First-principles data

Task: estimate the GGA-PBEsol result for Ta<sub>4</sub>CN<sub>3</sub> [P-6m2, hexagonal].
Answer: frequency of the lowest Γ-point optical mode (negative values denote imaginary frequencies) 99.09 cm^-1

Task: estimate the GGA-PBEsol result for MgZr<sub>4</sub>Zn intermetallic [P4/mmm, tetragonal].
Answer: frequency of the lowest Γ-point optical mode (negative values denote imaginary frequencies) 67.93 cm^-1

Q: What does Stillinger-Weber (force field) give for Zn<sub>2</sub>CdSTe<sub>2</sub> [Imm2, orthorhombic]?
A: The frequency of the lowest Γ-point optical mode (negative values denote imaginary frequencies) is 68.31 cm^-1.

Task: estimate the GGA-PBEsol result for SnCsF<sub>2</sub>Br [Cm, monoclinic].
Answer: frequency of the lowest Γ-point optical mode (negative values denote imaginary frequencies) 45.97 cm^-1

Task: estimate the GGA-PBEsol result for SnSi3CGe3 [Amm2].
Answer: frequency of the lowest Γ-point optical mode (negative values denote imaginary frequencies) 56.22 cm^-1

Task: estimate the GGA-PBEsol result for titanium ruthenium iron germanide (TiRuFeGe) [F-43m, cubic].
Answer: frequency of the lowest Γ-point optical mode (negative values denote imaginary frequencies) 225.1 cm^-1

Q: What does SevenNet-l3i5 (machine-learned potential) give for BaIr<sub>2</sub> intermetallic [P4<sub>3</sub>32, cubic]?
A: The frequency of the lowest Γ-point optical mode (negative values denote imaginary frequencies) is 49.21 cm^-1.

Q: What does PET-OMat-S (machine-learned potential) give for BaMg<sub>5</sub>Pt<sub>2</sub> intermetallic [Immm, orthorhombic]?
A: The frequency of the lowest Γ-point optical mode (negative values denote imaginary frequencies) is 61.59 cm^-1.

Q: What does GGA-PBEsol give for strontium calcium copper arsenide (SrCaCu<sub>2</sub>As<sub>2</sub>) [P-3m1, trigonal]?
A: The frequency of the lowest Γ-point optical mode (negative values denote imaginary frequencies) is 82.09 cm^-1.

Task: estimate the GGA-PBEsol result for BaSn2Te3 [P-3m1].
Answer: frequency of the lowest Γ-point optical mode (negative values denote imaginary frequencies) 41.42 cm^-1

Task: estimate the rVV10 result for niobium vanadium sulfide (NbVS<sub>5</sub>) [P2<sub>1</sub>/m, monoclinic].
Answer: frequency of the lowest Γ-point optical mode (negative values denote imaginary frequencies) 83.98 cm^-1

Task: estimate the MACE-MPA-0 (machine-learned potential) result for yttrium scandium antimonide (YScSb) [P4/nmm, tetragonal].
Answer: frequency of the lowest Γ-point optical mode (negative values denote imaginary frequencies) 73.90 cm^-1

Q: What does GGA-PBEsol give for LiGeBiTe<sub>3</sub> [P3m1, trigonal]?
A: The frequency of the lowest Γ-point optical mode (negative values denote imaginary frequencies) is 54.47 cm^-1.

Q: What does GGA-PBEsol give for IrRh2CoAl4 [R-3m]?
A: The frequency of the lowest Γ-point optical mode (negative values denote imaginary frequencies) is 146.3 cm^-1.

Q: What does GGA-PBEsol give for zirconium niobium aluminum carbide (ZrNbAlC) [P-6m2, hexagonal]?
A: The frequency of the lowest Γ-point optical mode (negative values denote imaginary frequencies) is 76.58 cm^-1.

Q: What does GGA-PBEsol give for indium gallium nitride (In<sub>4</sub>GaN<sub>5</sub>) [Imm2, orthorhombic]?
A: The frequency of the lowest Γ-point optical mode (negative values denote imaginary frequencies) is 75.88 cm^-1.